DFT results

Calculations on a neutral Au vacancy (next to 6 Au, 4 Ni and 4 Zn) in NiAu4Zn3 (P4/mmm) (32-atom cell) with DFT-PBEsol yield an electronic density of states near the Fermi level (within about 0.4 eV) of 0.464 states/eV per atom.

With PET-OMAD-S (machine-learned potential), we obtain for the Ba5 In4 Mg4(1 0 1) surface (C2/m) (4.7 Å slab) a γ$_{surf}$ of 0.5 J/m^2.

With r²SCAN+rVV10, we obtain for a neutral hydrogen interstitial defect in Al1 Ga1 Hg1 S3 Se1 (P1) (35-atom host supercell, chemical potentials taken from the elemental phases) a formation enthalpy of 1.6 eV.

Calculations on Cu5 Zn6 (Immm) with DFT-PBEsol yield a formation energy per atom of -0.1 eV per atom.

Calculations on the Al1 As4 B1 Ga2(11-20) surface (R3m) (5.8 Å slab) with BEEF-vdW (remark: doubtful: it includes the strain energy of another functional's geometry) yield a γ$_{surf}$ of 0.5 J/m^2.

With HSE03, we obtain for the Cl2 Hg1 O2 Pb2(1 1 0) surface (C2/m) (7.3 Å slab) a calculated E$_g$^dir of 3.858 eV.

Calculations on an isolated sheet of At2 Pb1 (P6$_3$mc) (4-layer stack) with rVV10 yield an average electron effective mass of 0.16 m_0.

Calculations on the F6 Fe1 La1(0 0 1) surface (Fm-3m) (12.8 Å slab) with DFT-HSE06 yield a largest local spin magnetic moment μ$_{spin}$ of 4.285 μ_B.

With DFT (LDA), we obtain for a film, in (110) orientation, of Sc4 Sr1 Zn5 (ca. 7 Å thick, in the ordered crystal's own setting, outermost Sr sites occupied by Ca) an electronic density of states near the Fermi level (within about 0.2 eV) of 1.009 states/eV per atom.

With rVV10, we obtain for a nitrogen atom occupying a sulfur lattice site in Pt4 S1 Se6 Te1 (P1) (1 out of 4) a ΔE$_{sub}$ of 3.5 eV.

With DFT-HSE06, we obtain for the (110) surface of half-Heusler MgPdSb (F-43m) (19.9 Å film) a work function φ of 4.5 eV.

With DFT-r2SCAN, we obtain for the ordered CoGa$_{0.8}$Al$_{0.2}$(1 0 1) surface (P4/mmm) (11.1 Å slab) (remark: doubtful) a net magnetization of 0.2 Bohr magnetons per atom.

With DFT-PBEsol, we obtain for a neutral Pt vacancy in RhCo6Pt (P4/mmm) (32-atom cell) an electronic density of states near the Fermi level (within about 0.4 eV) of 1.272 states/eV per atom, a spin polarization near the Fermi level of -49.05 %, a total spin magnetic moment of the cell of 45.24 μ_B and a largest local spin magnetic moment μ$_{spin}$ of 1.807 μ_B.

With DFT-r2SCAN, we obtain for the (001) surface of Pt5Pd4 (Immm) (5.8 Å film) an electronic density of states near the Fermi level (within about 0.2 eV) of 1.935 states/eV per atom.

With r²SCAN+D3(BJ), we obtain for the (110) surface of In2AsBi (I-42d) (9.2 Å film) (remark: doubtful: it includes the strain energy of another functional's geometry) a γ$_{surf}$ of 0.5 J/m^2.

Calculations on the Ni1 Pd2(0 1 0) surface (Immm) (9.2 Å slab) with DFT-HSE06 (remark: doubtful: the cells may be in different spin or electronic states, so their differences needn't come from the stated change) yield a net magnetization of 0.6 Bohr magnetons per atom.

With DFT-HSE06, we obtain for a neutral zinc-on-hafnium antisite defect in Hf2 V1 Zn1 (P4/mmm) (32-atom host supercell, chemical potentials taken from the elemental phases) (remark: doubtful: it includes the strain energy of another functional's geometry) a formation enthalpy of -6.3 eV.

Calculations on a sheet of HgTeCl with DFT-PBEsol yield an ionization energy of 5.4 eV.

With AM05, we obtain for CdWSe4 (Pnc2) a calculated E$_{gap}$ of 0.0 eV.

Calculations on the Cu4 Ru1 Y5(1 0 1) surface (P4/mmm) (10.0 Å slab) with DFT-HSE06 yield a work function φ of 3.4 eV.

With DFT-r2SCAN, we obtain for Lu2 O4 Zn1 (C2/m) a calculated maximum bandgap in the neighbourhood of the Fermi energy of 3.237 eV and a calculated ε(lowest unoccupied) − ε(highest occupied) of 3.237 eV.

With DFT-HSE06, we obtain for the Al3 As2 In1 Sb2(11-20) surface (P3m1) (8.5 Å slab) an ionization energy of 5.3 eV.

With DFT (LDA), we obtain for a film, in (001) orientation, of Al5 Se8 (approximately 10 Å thick, with Te on the outermost Se sites) (remark: doubtful) an electronic density of states near the Fermi level (within about 0.2 eV) of 0.252 states/eV per atom.

With optB88-vdW, we obtain for Al2 Hf2 Pt1 (P4/mbm) an electronic density of states near the Fermi level (within about 0.4 eV) of 0.411 states/eV per atom.